formula & symmetry & system & theory & result \\
\hline
30%-Al AlGaN with Si doping of 10^18/cm³ at a growth temperature of 1050 °C and a relative chemical potential Δμ(N) of −1 eV & - & - & VASP (PBEsol, Makov-Payne) & log10 of the free electrons per cm³ 17.86; supersaturation of the donor -1.09 eV \\
tetragonal BaLa2O5Pd & P4/mbm & (101) face & DFT-r2SCAN & surface energy 1.14 J/m2 \\
HfO2: monoclinic HfO2 with 1 C and 4 H added, in charge state +2, structure a8e398 & - & - & our DFT code (PBEsol) & energy from the start -4.99 eV \\
hexagonal InS2Sc & P6_3/mmc & - & DFT-r2SCAN & theoretical band gap 0.67 eV \\
monoclinic BaNa3O4Y & Cm & ion: Na, by: vacancy & the learned potential PET-MAD (on structures that it relaxed and DFT didn't) & migration barrier for Na by vacancies, by a learned potential 0.27 eV \\
cubic BiLa3 & Pm-3m & (111) face & DFT-PBE & work function 2.96 eV \\
Tl2Mn2O7 & Fd-3m & - & r2SCAN+U & volume 11.1 Å³/atom \\
rhombohedral Hf2PS2 & R-3m & (0001) face & DFT-r2SCAN & work function 5.34 eV \\
SnS doped to 10^18.4 cm⁻³ with potassium and grown at 370 °C with the anion chemical potential a fraction 1 of the way from the anion-poor to the anion-rich limit & - & - & our DFT code (r2SCAN) & log10 of the holes per cm³ 19.70; supersaturation -0.0265 eV \\
TiRe (B2) at Re richness 0 & - & - & DFT-PBE & mean surface energy 1.54 J/m²; mean surface stress 0.0133 N/m \\
orthorhombic Ba3Nb8O13 & Pmmm & - & r2SCAN+rVV10 & formation energy -2.73 eV/atom \\
orthorhombic Al2LaO6Y & Pmn2_1 & - & DFT-r2SCAN & electronic permittivity by r2SCAN 4.11 \\
HgInAsSe & R3m & (10-11) surface & DFT-PBE & surface energy 0.37 J/m2 \\
hexagonal Co6P4Sc & P-6m2 & - & DFT-r2SCAN & largest atomic moment 0.75 μB; magnetisation 0.00 T; size of the spin polarisation at Fermi level 0.0 %; lead of parallel spins over the best other order -14 meV per magnetic atom \\
WSe2, doped with 10^20.64 cm⁻³ Ta, grown at 900 °C with anion share 0.6 & - & - & VASP (PBEsol with hybrid band edges) & log10 of the holes per cm³ 20.64; acceptor level 0.158 eV; supersaturation -0.0127 eV \\
tetragonal CaCuSb & P4/nmm & - & DFT-r2SCAN & density 5.45 g/cm³; energy above competing phases 56 meV/atom; cohesive energy 3.58 eV/atom; states at Fermi level 0.09 per eV per atom \\
trigonal Al2GaNi3 & P-3m1 & - & DFT-r2SCAN & volume 11.8 Å³/atom \\
tetragonal B2MoW & I4_1md & - & DFT-r2SCAN & net magnetic moment 0.00 μB/atom \\
tetragonal CoGa4GeTi & P4/mmm & - & BEEF-vdW & volume 16.0 Å³/atom \\
Si with 39% Ge, doped with 10^19.84 cm⁻³ Ga, grown at 880 °C & - & - & VASP (PBEsol with hybrid band edges) & log10 of the holes per cm³ 19.84; log10 of the compensating charge per cm³ 14.52; supersaturation -0.103 eV \\
tetragonal Ca3Pd13Sb2 & I4/mmm & - & DFT-r2SCAN & net magnetic moment 0.00 μB/atom \\
hexagonal BBe3N3 & P6_3 & H interstitial (H_{i}) & the study of a defect in DD-RSH-CAM (on r2SCAN+rVV10's structures) & interstitial hydrogen's donor level below the conduction-band bottom, by DD-RSH-CAM 2.25 eV; defect's acceptor level by DD-RSH-CAM, above the valence-band top 3.89 eV; defect's deepest level by DD-RSH-CAM, from the nearer band edge 2.25 eV \\
Pt3In/Re/Ir(111) under +1.2% strain at 150 °C & - & - & RPBE & d-band centre -2.71 eV; lowest exchange energy with the second layer 1.63 eV; CO adsorption energy -0.703 eV \\
(Y12)(Al5Ga3)(Al7Ga5)O48:Ce garnet & - & - & VASP (PBE) & lattice constant of the host 12.227 Å; emission energy 2.452 eV; vibrational width at 300 K 249 meV \\